Computed values

Crystal, Symmetry, Functional, Result
Hf2VRh9, P-3m1, r2SCAN, atomic volume 14.5 Å3/atom
Sc2BiSe, R-3m, PBEsol, incompressibility 76 GPa